Calculated properties

formula & system & method & remark & ΔE_seg,FS from substitutional bulk Ir, minimum-energy site on either fracture surface, negative if bound [eV] \\
\hline
Cu at the Σ5 (001) twist GB in fcc Ir & 0.74 nm² per solute atom & r²SCAN & not checked against measurements & -0.76 \\